Computed values

When ScSb3Se6 (P21/c) is calculated with r²SCAN+rVV10, the total magnetic moment per atom is 0.0 Bohr magnetons per atom.
We ran r2SCAN on a (22-1)-oriented Ti3Ru6AlSi2 surface (C2/m) and found that its surface energy per unit area is 2.8 J m-2.
When perovskite SrHfS3 (Pnma) is calculated with r2SCAN, the atomic volume is 23 Å^3/atom.
In experiments on Ti2O3 (R-3c), the band gap is 0.1 eV. When Ti2O3 (Immm) is calculated with HSE06, the theoretical band gap E_g is 1.5 eV.
We ran r2SCAN on YCoGeO5 (Pbam) and found that its formation energy from the elements is -2.4 eV atom⁻¹.
When a (11-22)-oriented La5Sn3Se surface (P63/mcm) is calculated with r²SCAN+rVV10, the surface energy per unit area is 1.0 J m-2.
When K2MgAlGe2 (P-4m2) is calculated with PBEsol, the bulk modulus K is 23 GPa.
When Ni3Al2 (P-1) is calculated with r2SCAN, the G is 54 GPa and the Young modulus is 148 GPa.